Simulation summary

crystal  space group  functional  elastic Debye temperature θD [K]
Nb4Ta2C3  Cm  MACE-MPA-0 (machine-learned potential)  431.3